DFT results

At the r²SCAN with HSE06's shift level, amorphous Ge44As25S31 (remark: a learned potential made the glass; this method failed a lab check: Tauc gap, between like materials) shows a calculated Tauc gap of 0.606 eV.
According to DFT (r2SCAN), a-Si<sub>0.92</sub>Ca<sub>0.08</sub>O<sub>1.92</sub> (remark: a learned potential made the glass) has a static dielectric constant of 4.73.
According to r²SCAN+rVV10, amorphous Sb16Sn9Se75 (remark: a learned potential made the glass) has a density of 4.867 g/cm³, a Young's modulus of 17.5 GPa, a mean bond length of 2.555 Å and a formation energy of -0.119 eV/atom.
At the r²SCAN with HSE06's shift level, a-In<sub>0.59</sub>Si<sub>0.22</sub>Sn<sub>0.19</sub>O<sub>1.7</sub> (remark: a learned potential made the glass) shows a refractive index at 633 nm of 1.972.
At the r²SCAN+rVV10 level, a-Ge<sub>0.22</sub>Te<sub>0.78</sub> (remark: a learned potential made the glass) shows a Young's modulus of 19.3 GPa and a formation energy of 0.0769 eV/atom.
At the DFT (r2SCAN) level, amorphous Si88Ba12 oxynitride with 55% N (remark: a learned potential made the glass) shows a static dielectric constant of 8.06.
At the DFT (r2SCAN) level, amorphous Al60Ba40 oxide (remark: a learned potential made the glass) shows a static dielectric constant of 12.1.
According to r²SCAN+rVV10, amorphous silicon yttrium calcium oxynitride (Y/(Si+Y+Ca) = 0.18, Ca/(Si+Y+Ca) = 0.05, N/(N+O) = 0.43) (remark: a learned potential made the glass) has a density of 3.194 g/cm³, a Young's modulus of 119 GPa, a mean coordination of the cations of 4.47, a mean bond length of 1.899 Å and a formation energy of -2.27 eV/atom.
According to r²SCAN+rVV10, a-Sn<sub>0.4</sub>Al<sub>0.24</sub>Zr<sub>0.23</sub>In<sub>0.13</sub>O<sub>1.81</sub> (remark: a learned potential made the glass) has a density of 5.624 g/cm³, a Young's modulus of 129 GPa, a mean coordination of the cations of 5.67, a mean bond length of 2.040 Å and a formation energy of -2.53 eV/atom.
At the r²SCAN+rVV10 level, a-Ti<sub>0.42</sub>Ta<sub>0.28</sub>Hf<sub>0.2</sub>Si<sub>0.1</sub>O<sub>2.14</sub> (remark: a learned potential made the glass) shows a density of 6.070 g/cm³, a Young's modulus of 106 GPa, a mean coordination of the cations of 5.54, a mean bond length of 1.957 Å and a formation energy of -3.25 eV/atom.
At the r²SCAN with HSE06's shift level, a-Hf<sub>0.37</sub>La<sub>0.31</sub>Al<sub>0.25</sub>Ba<sub>0.07</sub>O<sub>1.65</sub> (remark: a learned potential made the glass) shows a calculated Tauc gap of 5.51 eV and a refractive index at 633 nm of 1.972.
At the r²SCAN with HSE06's shift level, a-Ge<sub>0.25</sub>Sb<sub>0.2</sub>Te<sub>0.24</sub>Se<sub>0.31</sub> (remark: a learned potential made the glass) shows a refractive index at 1550 nm of 4.028.
According to DFT (r2SCAN), amorphous In71Sn29 oxide (remark: a learned potential made the glass) has a static dielectric constant of 15.0.
At the DFT (r2SCAN) level, a-La<sub>0.61</sub>Al<sub>0.29</sub>Ba<sub>0.1</sub>O<sub>1.45</sub> (remark: a learned potential made the glass) shows a static dielectric constant of 19.2.
At the DFT (r2SCAN) level, amorphous Hf58Al42 oxynitride with 35% N (remark: a learned potential made the glass) shows a static dielectric constant of 18.1.
According to r²SCAN+rVV10, amorphous silicon-nitrogen-hydrogen (52 at.% Si, 7 at.% N and 41 at.% H, density 2.156 g/cm³) (remark: a learned potential made the glass) has a Young's modulus of 80.7 GPa, a mean coordination of 3.91, a mean bond length of 2.192 Å, a formation energy of 0.0560 eV/atom and a pressure of 6.5 GPa.